Computed values

crystal; case; functional; remark; 0 K thermochemical limit for the reaction [eV]
Sn(NH2)2 + Cl⁻ channel of DEA to gaseous SnCl(NH2)2; -; PBE0-D3(BJ)//ωB97X-D3(BJ); not checked against measurements; -1.34
electron-impact ion-pair formation from gas-phase GeF3Br giving GeF2Br⁺ and F⁻; -; PBE0-D3(BJ)//ωB97X-D3(BJ); not checked against measurements; 10.98
the gas-phase dissociative electron attachment e⁻ + AlCl(OEt) → AlCl⁻ + OEt; -; B2GP-PLYP-D3(BJ)//ωB97X-D3(BJ); "not checked against measurements; a structure keeps a stray imaginary mode"; 2.78
electron-impact ion-pair formation from gas-phase WO2 giving WO⁺ and O⁻; -; B2GP-PLYP-D3(BJ)//ωB97X-D3(BJ); not checked against measurements; 13.39
gas-phase dissociative electron attachment e⁻ + SnCl2(NMe2)2 → SnCl2(NMe2) + NMe2⁻; -; B2GP-PLYP-D3(BJ)//ωB97X-D3(BJ); not checked against measurements; 1.71
the gas-phase dissociative electron attachment e⁻ + MoO2(Me-amd)2 → MoO2(Me-amd) + Me-amd⁻; Me-amd: N,N'-dimethylacetamidinato; ωB97M-V//ωB97X-D3(BJ); not checked against measurements; 1.07
the gas-phase dissociative electron attachment e⁻ + Sb(SH)2 → Sb(SH) + SH⁻; -; PBE0-D3(BJ)//ωB97X-D3(BJ); not checked against measurements; 0.30
gas-phase dissociative ionization e⁻ + Cu(OH)(Me-amd) → Cu(OH) + Me-amd⁺ (rearranged) + 2 e⁻; Me-amd: N,N'-dimethylacetamidinato; ωB97M-V//ωB97X-D3(BJ); not checked against measurements; 10.84
gas-phase dissociative electron attachment e⁻ + IrCp(PH3) → Ir(PH3)⁻ + Cp; -; B2GP-PLYP-D3(BJ)//ωB97X-D3(BJ); "not checked against measurements; a ground state's spin is unsure"; 2.67
gas-phase dissociative ionization e⁻ + Si(OMe)3(OEt) → Si(OMe)3 + OEt⁺ (rearranged) + 2 e⁻; -; PBE0-D3(BJ)//ωB97X-D3(BJ); not checked against measurements; 11.41
electron-impact ion-pair formation from gas-phase ReF6 giving ReF5⁺ and F⁻; -; B2GP-PLYP-D3(BJ)//ωB97X-D3(BJ); not checked against measurements; 10.83
gas-phase EI fragmentation TiOI2 + e⁻ → [TiOI]⁺ + I + 2e⁻; -; CCSD(T)//ωB97X-D3(BJ); "not checked against measurements; some of this molecule's thresholds have a large triples correction; includes a large, rough spin-orbit shift"; 10.90
the gas-phase dissociative ionization e⁻ + TeHMe → TeH⁺ + CH3 + 2 e⁻; -; ωB97M-V//ωB97X-D3(BJ); not checked against measurements; 11.25
gas-phase dissociative electron attachment e⁻ + Ta(NMe2)4 → Ta(NMe2)3 + NMe2⁻; -; PBE0-D3(BJ)//ωB97X-D3(BJ); not checked against measurements; 3.20
dissociative electron ionisation of isolated Ir(SiH3)(CO) (products: Ir(CO), SiH3⁺, 2 e⁻); -; CCSD(T)//ωB97X-D3(BJ); "not checked against measurements; includes a large, rough spin-orbit shift"; 11.01
CF3CO2⁺ (weakly bound adduct) + H + 2e⁻ channel in electron-impact ionization of gas-phase CF3COOH; parent molecule: trifluoroacetic acid; r2SCAN-D4//ωB97X-D3(BJ); -; 12.17